Simulation summary

With r2SCAN+rVV10//rev-vdW-DF2, we obtain for C₂H₆/Ir(211) (remark: the same calculation in rev-vdW-DF2 missed its lab check on binding energies) a harmonic Gibbs free energy of adsorption at 10 Pa and 200 °C of 0.43 eV, a harmonic Gibbs free energy of adsorption at 10 Pa and 300 °C of 0.64 eV and a harmonic Gibbs free energy of adsorption at 10 Pa and 400 °C of 0.84 eV.
Calculations on N₂/Mo(111) with RPBE//rev-vdW-DF2 (remark: the same calculation in rev-vdW-DF2 missed its lab check on binding energies) yield a harmonic Gibbs free energy of adsorption at 10 Pa and 200 °C of 0.73 eV, a harmonic Gibbs free energy of adsorption at 10 Pa and 300 °C of 0.98 eV and a harmonic Gibbs free energy of adsorption at 10 Pa and 400 °C of 1.22 eV.
With RPBE//rev-vdW-DF2, we obtain for HF(ads) on Si-terminated TiSi₂(111), C54 phase (remark: the same calculation in rev-vdW-DF2 missed its lab check on binding energies) a harmonic Gibbs free energy of adsorption at 10 Pa and 200 °C of 0.87 eV, a harmonic Gibbs free energy of adsorption at 10 Pa and 300 °C of 1.05 eV and a harmonic Gibbs free energy of adsorption at 10 Pa and 400 °C of 1.23 eV.
Calculations on CH₃CCH/Rh(111) with r2SCAN+rVV10//rev-vdW-DF2 (remark: the same calculation in rev-vdW-DF2 missed its lab check on binding energies; the slab's lower magnetic state isn't used) yield a harmonic Gibbs free energy of adsorption at 10 Pa and 200 °C of -1.84 eV, a harmonic Gibbs free energy of adsorption at 10 Pa and 300 °C of -1.58 eV and a harmonic Gibbs free energy of adsorption at 10 Pa and 400 °C of -1.32 eV.
With rev-vdW-DF2, we obtain for CH3CCH adsorbed on Al-terminated γ-TiAl(110) (remark: this method missed its lab check on binding energies) a harmonic Gibbs free energy of adsorption at 10 Pa and 200 °C of -1.18 eV, a harmonic Gibbs free energy of adsorption at 10 Pa and 300 °C of -0.92 eV and a harmonic Gibbs free energy of adsorption at 10 Pa and 400 °C of -0.65 eV.
With RPBE//rev-vdW-DF2, we obtain for Ni(CH₂CHCH₂)₂(ads) on NiSi(111) with Ni/Si termination (remark: the same calculation in rev-vdW-DF2 missed its lab check on binding energies) a harmonic Gibbs free energy of adsorption at 10 Pa and 200 °C of -0.36 eV, a harmonic Gibbs free energy of adsorption at 10 Pa and 300 °C of -0.07 eV and a harmonic Gibbs free energy of adsorption at 10 Pa and 400 °C of 0.21 eV.
With optB88-vdW//rev-vdW-DF2, we obtain for CH3OH adsorbed on Co/Si-terminated CoSi(100) (remark: the same calculation in rev-vdW-DF2 missed its lab check on binding energies) a harmonic Gibbs free energy of adsorption at 10 Pa and 200 °C of 0.35 eV, a harmonic Gibbs free energy of adsorption at 10 Pa and 300 °C of 0.59 eV and a harmonic Gibbs free energy of adsorption at 10 Pa and 400 °C of 0.82 eV.
Calculations on AlH₂(acac)* on Ru(0001) (acac: acetylacetonate) with optB88-vdW//rev-vdW-DF2 (remark: the same calculation in rev-vdW-DF2 missed its lab check on binding energies) yield a harmonic Gibbs free energy of adsorption at 10 Pa and 200 °C of -1.93 eV, a harmonic Gibbs free energy of adsorption at 10 Pa and 300 °C of -1.65 eV and a harmonic Gibbs free energy of adsorption at 10 Pa and 400 °C of -1.36 eV.